Simulation summary

Crystal & Symmetry & System & Method & Volume per atom [A^3/atom] \\
\hline
Zn2SeCl2 & C2/m & - & r2SCAN+D3(BJ) & 20 \\
TiAgB & Cmcm & +2.4% biaxial strain in the (100) plane & TM & 13 \\
MnN2Ni5Sn2 & I4/mmm & - & r2SCAN & 12 \\
AuSnSb & P213 & - & HSE06 & 25 \\